DFT results

Compound & Symmetry & Case & Functional & Remark & Result \\
\hline
α-BeO & - & B-for-Be substitution & r²SCAN & - & Q$_{Bader}$(B), q = +1 2.42 e; Q$_{Bader}$(B), q = -1 0.83 e \\
GeSi$_3$ & P$\bar{4}$m2 & B-for-Si substitution, chemically ordered alloy, 1c position with a first shell of 4 Si at a mean radius of 2.36 Å & r²SCAN & may be far off, from a poor partition & Q$_{Bader}$(B), q = -1 -1.39 e \\
cubic Sc$_2$O$_3$ & Ia$\bar{3}$ & B-for-Sc substitution, 24d site, 6-fold O coordination, mean distance 2.12 Å & r²SCAN & - & Q$_{Bader}$(B), q = +4 2.40 e; Q$_{Bader}$(B), q = +3 2.41 e; Q$_{Bader}$(B), q = 0 2.41 e; Q$_{Bader}$(B), q = -2 1.16 e \\
diamond (C) & - & B at an interstitial site & r²SCAN & this charge state isn't settled & Q$_{Bader}$(B), q = +1 2.08 e \\
α-GeSe & - & B-for-Ge substitution & r²SCAN+rVV10 & - & Q$_{Bader}$(B), q = +1 0.92 e; Q$_{Bader}$(B), q = -1 0.41 e \\
ScAl7N8 & Cm & B on Sc's site, an ordered alloy & r²SCAN & - & Q$_{Bader}$(B), q = 0 2.19 e \\
H-covered 4H-SiC(000-1) & - & neutral B atom on C's site, 0.98 nm² cell & r²SCAN+rVV10 & - & Bader charge of the B atom (in the top atomic layer) -1.26 e; Bader charge of the B atom (in the third atomic layer) -2.56 e; Bader charge of the B atom (in the fifth atomic layer) -2.62 e; Bader charge of the B atom (in the top atomic layer, without that site's H) -2.04 e \\
beta-MoSi$_2$ & P6$_2$22 & B-for-Si substitution & r²SCAN & may be far off, from a poor partition & Q$_{Bader}$(B), q = -1 -0.55 e \\
HfZrO$_4$ & P$\bar{1}$ & B-for-Hf substitution, atomically ordered alloy & r²SCAN & - & Q$_{Bader}$(B), q = +3 2.42 e; Q$_{Bader}$(B), q = -1 2.42 e \\
rutile SnO$_2$ & - & B-for-O substitution & r²SCAN & - & Q$_{Bader}$(B), q = +5 2.42 e; Q$_{Bader}$(B), q = +3 2.41 e \\
rutile TiO2 & P42/mnm & B on O's site & r²SCAN & - & Q$_{Bader}$(B), q = +5 2.42 e \\
α-Al$_2$O$_3$ & R$\bar{3}$c & B-for-O substitution & r²SCAN & - & Q$_{Bader}$(B), q = +5 2.41 e; Q$_{Bader}$(B), q = +3 0.81 e; Q$_{Bader}$(B), q = +2 0.07 e; Q$_{Bader}$(B), q = +1 -0.74 e; Q$_{Bader}$(B), q = 0 -1.64 e; Q$_{Bader}$(B), q = -1 -2.26 e \\
hexagonal InN & - & B at an interstitial site & r²SCAN & - & Q$_{Bader}$(B), q = +3 2.18 e \\
rhombohedral Sb$_2$Te$_3$ & R$\bar{3}$m & B at an interstitial site & r²SCAN+rVV10 & - & Q$_{Bader}$(B), q = +3 0.05 e; Q$_{Bader}$(B), q = +1 -0.10 e; Q$_{Bader}$(B), q = -1 -0.48 e \\
AlSb & F$\bar{4}$3m & B-for-Al substitution & r²SCAN+rVV10 & - & Q$_{Bader}$(B), q = 0 -0.28 e \\
alpha-GeTe & R3m & B on Ge's site & r²SCAN+rVV10 & - & Q$_{Bader}$(B), q = +1 0.01 e; Q$_{Bader}$(B), q = 0 -0.05 e; Q$_{Bader}$(B), q = -1 -0.12 e \\